Computed values

r²SCAN+rVV10 gives AgAl3Sb2Te2 (P-4m2) a formation enthalpy of -0.30 eV per atom.
DFT (r2SCAN) predicts that Hf2NbIn (P4/mmm) has a net magnetic moment μ of 0.00 Bohr magnetons per atom.
DFT-PBEsol gives Er3Ni2Ga4 (P-6) an ω_log of 11.7 meV, a clean-limit London penetration depth of 66 nm, a ξ0 (clean limit) of 2978 nm and a twice the first moment of the Eliashberg function α²F(ω) of 84 meV².
hybrid DFT (HSE06) predicts that Ba4SbAsO (I4mm) has a calculated minimum direct energy gap of 1.20 eV.
HSE06+D3 predicts that In2SnS (I-42d) has a calculated minimum direct energy gap of 0.45 eV, a ρ_calc of 5.33 g/cc and an energy relative to competing phases of 118 meV/atom.
DFT (r2SCAN) gives a η-carbide-type Ti3Cu3O(1 0 0) slab a surface energy γ of 2.10 J m⁻².
DFT (r2SCAN) gives AgZn7 (Fm-3m) a K0 of 92 GPa.
r²SCAN+U gives Cr3(P2O7)2 (P-1) a K0 of 90 GPa.